Calculated properties

CaSrSeTe in No. 160 was studied in PET-MAD-S 1.6 (machine-learned potential), where its elastic stiffness c44 equals 33.34 GPa, its Poisson's ratio νH in the Hill approximation equals 0.238, its speed of sound (longitudinal, polycrystalline) equals 4.222 km/s, its transverse elastic wave velocity in the polycrystal equals 2.476 km/s and its Debye temperature derived from elastic moduli equals 258.5 K.
Mg2Ir2P in No. 127 was studied in DFT (PBEsol), where its E_f equals -0.4 eV/atom.
Within PET-MAD-S 1.6+D3(BJ) (machine-learned potential), K2NaLiSSe in Pmm2 is found to have a Hill-averaged shear modulus GH of 14.82 GPa, a Young's modulus E in the Hill approximation of 37.72 GPa, a Poisson's ratio νH in the Hill approximation of 0.272, a speed of sound (longitudinal, polycrystalline) of 4.375 km/s, a transverse elastic wave velocity in the polycrystal of 2.447 km/s and a Debye temperature derived from elastic moduli of 279.2 K.
Zr2SnPtS8 in P3m1 was studied in HSE06 hybrid DFT, where its theoretical minimum direct band gap equals 2.042 eV.
VS in Pnma (+2.25% shear strain between [001] and [100]) was studied in PBEsol+DMFT, where its largest persistent d-electron local moment in the paramagnet equals 0.391 Bohr magnetons, its maximum short-time (τ = 0) d-shell moment equals 1.881 Bohr magnetons and its effective mass enhancement equals 1.470.
ZrFeRhGa in F-43m (+1.5% biaxial strain in the (001) plane) was studied in HSEsol (remark: doubtful), where its theoretical band-gap energy equals 0.6 eV.
Within r2SCAN meta-GGA, Hf2Ir in No. 139 (remark: doubtful) is found to have a λe-ph of 0.276.
Within HSE06 hybrid DFT, Li3CeBi2 in No. 164 (under biaxial strain of +1.5% in the (10-10) plane) is found to have a magnetization M of 0.2 μ_B/atom.
Cu3Mn in No. 166 was studied in r2SCAN meta-GGA (remark: not the ground state), where its magnetization M equals 1.0 μ_B/atom.
MgCa2S3 in No. 71 was studied in HSE06 hybrid DFT, where its cell volume per atom equals 21 Å³ per atom.
LiSr2AgSb2 in No. 187 was studied in r²SCAN+D4, where its E_f equals -1.0 eV/atom.
Sc6As2PS3 in No. 12 was studied in OFR2, where its cell volume per atom equals 18 Å³ per atom.
Within DFT (PBEsol), BaSr5SO3Te2 in No. 8 is found to have a theoretical band-gap energy of 1.1 eV.
HfSn2S6 in No. 148 (P = 1 GPa) was studied in rVV10, where its frequency of the lowest Γ-point optical mode (negative values denote imaginary frequencies) equals 12.82 cm⁻¹.
Within PBE0, RbCsI2O6 in No. 6 is found to have a theoretical band-gap energy of 5.1 eV.
Within MACE-MPA-0 (machine-learned potential), Sc2B2AlN5 in No. 160 is found to have an E_f of -0.5 eV/atom.
Mg3CdO4 in P4/nmm was studied in r2SCAN meta-GGA, where its cell volume per atom equals 11 Å³ per atom.
Si5CGe4 in No. 160 was studied in OFR2, where its density of electronic states g(E) within roughly 0.2 eV on either side of the Fermi level equals 0.059 states/eV per atom.
Within PET-OMat-S+D3(BJ) (machine-learned potential), Na3RbAg2Bi2 in Pm is found to have a B0 of 22 GPa.
Within HSE06 hybrid DFT, LiLuC in F-43m (remark: doubtful: it includes the strain energy of another functional's geometry) is found to have an E_f of -0.3 eV/atom.
W4Mo in No. 2 was studied in r2SCAN meta-GGA, where its density of electronic states g(E) within roughly 0.4 eV on either side of the Fermi level equals 0.464 states/eV per atom.
Within PET-OMAD-S (machine-learned potential), NaLaRuH6 in No. 216 (remark: without LO-TO splitting) is found to have a highest-frequency Γ mode without LO–TO splitting of 1785 cm⁻¹.
Ni2Al in No. 36 was studied in PET-MAD-S 1.6 (machine-learned potential), where its cell volume per atom equals 12 Å³ per atom.
In2P2S2Te5Se in P1 was studied in HSE06 hybrid DFT, where its theoretical band-gap energy equals 1.4 eV.